At the r2SCAN meta-GGA level, a freestanding sheet of TaWTe4 shows a work function of 4.99 eV.